Computed values

formula	symmetry	case	theory	binding energy E_b of one inserted C atom [eV]	change in cell volume induced by one extra carbon atom [Å^3]	net cell magnetic moment change ΔM for one added C atom [μ_B]
Zr3C2N	P-3m1, #164	interstitial carbon (C_i)	r²SCAN	-4.11	11.8	0.00
CrPt2	Cmmm	interstitial C	r²SCAN	-2.19	7.3	0.95
Zr2AlN MAX phase	-	interstitial carbon atom (C_i)	GGA-PBEsol	-0.79	4.4	0.00
Cr3Si-type Nb3Si	-	interstitial carbon atom (C_i)	r²SCAN	-0.59	7.4	0.00